First-principles data

crystal; system; theory; remark; result
amorphous Al2O3 with 7.2 OH per nm²; "reaction O-[C2H6ClSi]* + MoCl5 → O-MoCl4* + [C2H6ClSi]Cl at a full inhibitor layer of dichlorodimethylsilane (bound by SiMe2Cl2 + H* → SiC2H6Cl* + HCl; 3.6 per nm²), less one molecule per cell,, 1.11 nm² cell, gas at 10 Pa"; transition-state theory on HSE06-D3(BJ)//r2SCAN+rVV10; "not checked against measurements; an unconfirmed saddle; one patch of a glass that a learned potential made; the slab has a lower form; with estimated vibrations"; decadic logarithm of the rate coefficient in s⁻¹ for reaction out of the adsorbed state at 400 °C 0.4
methylated amorphous SiO₂ as a model for SiOCH, with 2.8 Si–CH₃ nm⁻² and 1.4 OH nm⁻²; reaction O-H* + RuO4 → O-RuO3(OH)*, 1.45 nm² cell, gas at 10 Pa; transition-state theory on optB88-vdW//r2SCAN+rVV10; "r2SCAN+rVV10 missed its lab check on sticking probabilities; a lower, reacted state exists; one patch of a glass that a learned potential made; the slab may have a lower form; with estimated vibrations"; decadic logarithm of the rate coefficient in s⁻¹ for reaction out of the adsorbed state at 250 °C -0.8
amorphous Si₃N₄ with 4.3 NH₂ and 4.3 NH per 100 Å² of surface; "reaction [C6H5S]* + MoO2Cl2 → Cl* + [C6H5S]MoO2Cl at a full inhibitor layer of benzenethiol (bound by PhSH + NH2* → C6H5S* + NH3; 3.4 per nm²), 1.16 nm² cell, gas at 10 Pa"; transition-state theory on rev-vdW-DF2//r2SCAN+rVV10; "not checked against measurements; its edge-sharing tetrahedra may be unusually reactive; one patch of a glass that a learned potential made; the slab has a lower form; with estimated vibrations"; decadic logarithm of the rate coefficient in s⁻¹ for reaction out of the adsorbed state at 400 °C 0.8
amorphous HfO₂ with 6.7 OH per 100 Å² of surface; reaction SiPh(OMe)3 → SiPh(OMe)2* + OMe* (SiPh(OMe)3 = trimethoxy(phenyl)silane), 1.19 nm² cell, gas at 10 Pa; transition-state theory on ωB97M-V//r2SCAN+rVV10; "r2SCAN+rVV10 missed its lab check on sticking probabilities; a lower path may exist; a proton moves first, over the path's highest saddle; includes a surface proton's move; one patch of a glass that a learned potential made; other bonds change too"; decadic logarithm of the rate coefficient in s⁻¹ for reaction out of the adsorbed state at 250 °C 12.5
bare Ru(0001); "reaction HfCp(NMe2)3 → Hf(C5H5)(NMe2)2* + NMe2* (HfCp(NMe2)3 = (cyclopentadienyl)tris(dimethylamido)hafnium) at a full inhibitor layer of 1,3-dimethylimidazol-2-ylidene (bound by IMe → C5H7N2* + ½ H2; 3.8 per nm²), 1.57 nm² cell, gas at 10 Pa"; transition-state theory on rev-vdW-DF2//r2SCAN+rVV10; "not checked against measurements; a surface atom is drawn up, over an unknown barrier; from a constrained structure, not a true saddle; with estimated vibrations"; decadic logarithm of the rate coefficient in s⁻¹ for reaction out of the adsorbed state at 250 °C -45.7
bare W(110); "reaction SiMe3(NHSiMe3) → hmds* + H* (by N-H scission; SiMe3(NHSiMe3) = hexamethyldisilazane), 1.13 nm² cell, gas at 10 Pa"; transition-state theory on optB88-vdW//r2SCAN+rVV10; "r2SCAN+rVV10 missed its lab check on sticking probabilities; with estimated vibrations"; decadic logarithm of the rate coefficient in s⁻¹ for reaction out of the adsorbed state at 250 °C 6.4